Computed values

Calculations on Mg₄AgAu₁₅ (P4/mmm) with r²SCAN yield a colour parameter L* of 85, a CIE a* of 7, a b* (CIELAB color) of 13 and a CIELAB chroma C* of 15.
With r²SCAN, we obtain for Ni2AuAl3 (P4/mmm) a colour parameter L* of 79, a CIE a* of 2, a b* (CIELAB color) of -4 and a CIELAB chroma C* of 5.
With r²SCAN, we obtain for ScPdSn (P6̄2c) a colour parameter L* of 77, a CIE a* of -1, a b* (CIELAB color) of 1 and a CIELAB chroma C* of 2.
With r²SCAN+U, we obtain for LaZn₃Ti₄O₁₂ (Im3̄) a colour parameter L* of 48, a CIE a* of -1, a b* (CIELAB color) of -6 and a CIELAB chroma C* of 6.
With r²SCAN, we obtain for Ca2Pd5Sn (I4mm) a colour parameter L* of 78, a CIE a* of 4, a b* (CIELAB color) of 4 and a CIELAB chroma C* of 5.
With r²SCAN, we obtain for Fe₂CoZnN (P4/mmm) a colour parameter L* of 74, a CIE a* of -1, a b* (CIELAB color) of 3 and a CIELAB chroma C* of 3.
With r²SCAN+rVV10, we obtain for CaLa₂ScSe₄ (P2/m) a colour parameter L* of 45, a CIE a* of 7, a b* (CIELAB color) of 12 and a CIELAB chroma C* of 14.
With r²SCAN, we obtain for Ca₂RhIrN₂ (Pmmm) a colour parameter L* of 73, a CIE a* of 7, a b* (CIELAB color) of -2 and a CIELAB chroma C* of 7.
With r²SCAN, we obtain for LaPtCu₄ (P6̄m2) a colour parameter L* of 78, a CIE a* of 3, a b* (CIELAB color) of 2 and a CIELAB chroma C* of 4.
Calculations on ScPd₂Ga₂ (Pmmn) with r²SCAN yield a colour parameter L* of 77, a CIE a* of 0.00, a b* (CIELAB color) of 9 and a CIELAB chroma C* of 9.
Calculations on TiCr₂Mn₃ (P4/mmm) with r²SCAN yield a colour parameter L* of 70, a CIE a* of 3, a b* (CIELAB color) of 0.00 and a CIELAB chroma C* of 3.
Calculations on Ti₂PtIn (P4/mmm) with r²SCAN yield a colour parameter L* of 75, a CIE a* of 1, a b* (CIELAB color) of 2 and a CIELAB chroma C* of 2.
With r²SCAN, we obtain for Ni₂RhP (Cmcm) a colour parameter L* of 79, a CIE a* of -1, a b* (CIELAB color) of 6 and a CIELAB chroma C* of 6.
With r²SCAN, we obtain for Ca₂Au₃Si (Cm) a colour parameter L* of 79, a CIE a* of 1, a b* (CIELAB color) of 1 and a CIELAB chroma C* of 1.
Calculations on Ca₅Zn₄ (C2/m) with r²SCAN yield a colour parameter L* of 88, a CIE a* of 2, a b* (CIELAB color) of 6 and a CIELAB chroma C* of 6.
With r²SCAN, we obtain for YbAg₂Si₂ (I4/mmm) a colour parameter L* of 71, a CIE a* of 0.00, a b* (CIELAB color) of 3 and a CIELAB chroma C* of 3.
Calculations on CuAgAu₂ (P4/mmm) with r²SCAN yield a colour parameter L* of 85, a CIE a* of 6, a b* (CIELAB color) of 16 and a CIELAB chroma C* of 17.
Calculations on Sc₂MgRh (Fm3̄m) with r²SCAN yield a colour parameter L* of 68, a CIE a* of 1, a b* (CIELAB color) of -5 and a CIELAB chroma C* of 5.
With r²SCAN, we obtain for Sc2MgRh5B2 (P4/mbm) a colour parameter L* of 77, a CIE a* of -1, a b* (CIELAB color) of 6 and a CIELAB chroma C* of 6.
With r²SCAN, we obtain for Ba2NiPt6Si (R-3m) a colour parameter L* of 79, a CIE a* of -1, a b* (CIELAB color) of 1 and a CIELAB chroma C* of 1.
Calculations on LaYS2 (R-3m) with r²SCAN yield a colour parameter L* of 75, a CIE a* of 11, a b* (CIELAB color) of 22 and a CIELAB chroma C* of 25.
With r²SCAN, we obtain for Pd₄Pt₄Al (I4/mmm) a colour parameter L* of 87, a CIE a* of 1, a b* (CIELAB color) of 4 and a CIELAB chroma C* of 4.
With r²SCAN, we obtain for AgAuF (P3m1) a colour parameter L* of 64, a CIE a* of -1, a b* (CIELAB color) of 2 and a CIELAB chroma C* of 2.
Calculations on YPt₄Ge₁₂ (Im3̄) with r²SCAN yield a colour parameter L* of 75, a CIE a* of 2, a b* (CIELAB color) of -8 and a CIELAB chroma C* of 8.